{"compound": "Bi2 O6 U1(11-20)", "space_group": "P-3m1", "system": "5.8 Å slab", "method": "HSE06", "electron affinity [eV]": 3.28}
{"compound": "Ta2AlC MAX phase", "space_group": "P63/mmc", "system": "(10-10) surface, 5.3 Å film", "method": "r²SCAN", "remark": "doubtful", "density of states within about 0.2 eV of the Fermi level [states/eV per atom]": 0.406}
{"compound": "Ni4 O8 Sr1", "space_group": "R-3m", "system": "O-site Be (BeO) (site 1 of 2), substituted fraction x = 1/16", "method": "PBEsol", "density of states within about 0.4 eV of the Fermi level [states/eV per atom]": 0.414, "spin polarisation near the Fermi level [%]": 31.70, "net spin moment of the cell [μB]": 6.139, "largest spin moment on one atom [μB]": 1.531}
{"compound": "CuGaOS", "space_group": "P21/c", "system": "(001) surface, 14.7 Å film", "method": "HSE06", "mean distance to the nearest neighbour [Å]": 2.031, "distance between the film's outermost nuclei [Å]": 15.18, "shortest distance between two atoms [Å]": 1.769}
{"compound": "Al3 Ga2 In1 Se3 Te3", "space_group": "Cm", "method": "r2SCAN+D3(BJ)", "volume [Å³ per atom]": 29.1}
{"compound": "Ru17 Zr1", "space_group": "C2/m", "system": "intermediate defect pair", "method": "optB88-vdW", "density of states within about 0.4 eV of the Fermi level [states/eV per atom]": 0.906}
{"compound": "TaCr2", "space_group": "Fd-3m", "system": "Na substituting for Cr, 1 in 16", "method": "TM", "remark": "doubtful: it includes the strain energy of another functional's geometry", "substitution energy [eV]": 4.77}
{"compound": "Fe1 Mn8 Ru1 Ti10", "space_group": "I4/mmm", "method": "BEEF-vdW", "density of states within about 0.4 eV of the Fermi level [states/eV per atom]": 1.174, "spin polarisation near the Fermi level [%]": -18.04, "largest spin moment on one atom [μB]": 0.810}
{"compound": "Cd4HgO5", "space_group": "C2/m", "system": "S substituting for O (next to 6 Cd), 1 in 15", "method": "HSE06", "remark": "doubtful: it includes the strain energy of another functional's geometry", "substitution energy [eV]": 1.47}
{"compound": "RuB", "space_group": "P-6m2", "system": "(11-20) surface, 8.5 Å film", "method": "WC", "density of states within about 0.2 eV of the Fermi level [states/eV per atom]": 0.481}
{"compound": "F5 Mg1 Ni1", "space_group": "C2/c", "system": "neutral O interstitial (O_i), 28-atom supercell", "method": "CAM-B3LYP", "remark": "not the ground state", "computed widest gap near the Fermi level [eV]": 6.005, "computed gap between filled and empty levels [eV]": 6.005, "net spin moment of the cell [μB]": 4, "largest spin moment on one atom [μB]": 0.906}
{"compound": "Cd5 S5 Te1 Zn1", "space_group": "P3m1", "system": "Cd-site Ag (AgCd) (site 3 of 5), substituted fraction x = 1/20", "method": "PET-OMat-S+D3(BJ) (machine-learned potential)", "substitution energy [eV]": 1.36}